Simulation summary

At the DFT-r2SCAN level, Al2Zn2Pr (#139) shows a mean on site force constant (Pr) of 104 N/m, a mean on site force constant (Zn) of 102 N/m and a mean on site force constant (Al) of 96 N/m.
At the r²SCAN+U level, FeMgF4 (#65) shows a mean on site force constant (Mg) of 183 N/m, a mean on site force constant (Fe) of 204 N/m and a mean on site force constant (F) of 115 N/m.
According to DFT-r2SCAN, Fe2CaSi2 (#139) has a mean on site force constant (Ca) of 102 N/m, a mean on site force constant (Fe) of 153 N/m and a mean on site force constant (Si) of 160 N/m.
At the DFT-r2SCAN level, B-Ta2O5 shows a mean on site force constant (Ta) of 519 N/m and a mean on site force constant (O) of 246 N/m.
According to DFT-r2SCAN, SrBa3O4 (#65) has a mean on site force constant (Ba) of 93 N/m, a mean on site force constant (Sr) of 88 N/m and a mean on site force constant (O) of 60 N/m.
At the DFT-r2SCAN level, RhSrTeO6 (#149) shows a mean on site force constant (Sr) of 96 N/m, a mean on site force constant (Rh) of 587 N/m, a mean on site force constant (Te) of 658 N/m and a mean on site force constant (O) of 227 N/m.
According to DFT-r2SCAN, Ni4Co (#166) has a mean on site force constant (Co) of 150 N/m and a mean on site force constant (Ni) of 160 N/m.
At the r²SCAN+rVV10 level, Cd4TeS3 (#160) shows a mean on site force constant (Cd) of 90 N/m, a mean on site force constant (Te) of 128 N/m and a mean on site force constant (S) of 117 N/m.